Simulation summary

Formula; Symmetry; Case; Theory; Bulk modulus [GPa]; experimental value
HfTiCo2Pd2In2; P4mm; 1 + 1 superlattice; PET-OMat-S (machine-learned potential); 141; -
Hf6GeBi2; P-6; -; PET-MAD-S 1.6 (machine-learned potential); 109; -
Pb2SeS; P4/mmm; 3 + 3 superlattice; DFT-PBEsol; 57; -
La2VWN4; P4/mmm; superlattice period 1 + 1; DFT-PBEsol; 195; -
strontia (SrO); P63/mmc; -; DFT-PBEsol; 90; SrO (Fm-3m): bulk modulus = 88 GPa (ultrasonics)
InGa3PNAs2; Pmm2; superlattice period 1 + 1; PET-OMat-S (machine-learned potential); 72; -
FeCo2Ir2ZnGa2; P4mm; superlattice period 1 + 1; DFT-r2SCAN; 209; -
wurtzite cadmium(II) sulfide; -; -; DFT-r2SCAN; 61; bulk modulus = 62 GPa (wurtzite, 298 K)